DFT results

* Al3PAsSb in Imm2: TPSS (remark: doubtful) electron effective mass 0.33 m₀
* B1 BaSe: PBEsol electron effective mass 0.38 m₀
* GaInN2 in I-42d: r2SCAN electron effective mass 0.09 m₀
* matlockite-type BaFCl in P4/nmm: PBE electron effective mass 0.58 m₀
* AlB2N2P in I-4m2, -2.4% biaxial strain in the (001) plane: r2SCAN electron effective mass 0.33 m₀
* hexagonal Li3P: r2SCAN electron effective mass 0.31 m₀
* ZrSiO4 in I41/amd: GLLB-SC (remark: doubtful) electron effective mass 2.32 m₀
* CdZn2Se2Te in P3m1: PBE electron effective mass 0.07 m₀